## CaF$_4$Mg [I4$_1$md, No. 109]
PBEsol+D3(BJ) results
formation energy referenced to the P42/mnm phases of MgF$_2$ and CaF$_2$: 31.00 meV/atom